Q: What does PBEsol give for hexagonal Na2AgAuTe2 in P-6m2, no. 187?
A: The electronic DOS in a window of about ±0.2 eV centered on the Fermi energy is 0.029 states/eV per atom, the GH is 12.45 GPa, the aggregate Young's modulus Y (VRH) is 33.24 GPa, the elastic modulus C11 is 97.95 GPa, the elastic modulus C12 is 66.64 GPa and the elastic modulus C13 is 13.62 GPa.

Task: estimate the r²SCAN+SOC result for rhombohedral Mg4LiAg2 in R-3m, no. 166.
Answer: electronic DOS in a window of about ±0.2 eV centered on the Fermi energy 0.353 states/eV per atom